At the PBEsol level, the band of the bend of OH bonded to Si (mixed with the Si-O stretch of OH bonded to Si; umbrella of SiH3 bonded to O; the 2nd highest in wavenumber of 3 such; one mode per cell) at the reacting site after the step O-H* + SiH3(NiPr2) → O-SiH3* + HNiPr2 on amorphous SiO2 with 4.1 OH/nm² (1.5 nm² cell) (remark: not checked against measurements; one small patch, and a learned potential made the glass; the product may have lower forms) shows an infrared intensity I⊥ (per cell, field perpendicular to the surface plane) of 140 km/mol.